1. Na2Bi2O2SSe (P4mm), +1.5% uniaxial strain along [001], other dimensions held: r2SCAN+D4 (remark: without LO-TO splitting) top optical phonon 450 cm⁻¹
2. ZnRh2In (Fm-3m): LDA density of states within about 0.2 eV of the Fermi level 0.310 states/eV per atom, mean Fermi velocity 6.873 10⁵ m/s
3. TaPtTl (F-43m): LDA (remark: doubtful) hole mass (harmonic mean over directions) 0.223 m_e
4. Ag2AuGaF6 (silver gold gallium fluoride) (C2/m): PBEsol bulk modulus 56 GPa
5. Hf-Ru-Pt compound HfRu4Pt (F-43m): HSE06 volume 15.2 Å³ per atom
6. Li3N (Pm-3m), -2% uniaxial strain along [001]: BEEF-vdW energy relative to the unstrained cell 2.507 meV/atom, uniaxial stress, positive in tension -2.617 GPa
7. Ba2AuCu (P4/mmm): r2SCAN+D3(BJ) (remark: doubtful) mean Fermi velocity 4.270 10⁵ m/s
8. wurtzite ZnS (P63mc), +6.75% shear strain between [0001] and [11-20]: DD-r2SCANH computed smallest direct gap 3.763 eV [observed: unstrained ZnS (2H, P63mc): band gap = 3.91 eV (2 K, gap at Gamma)]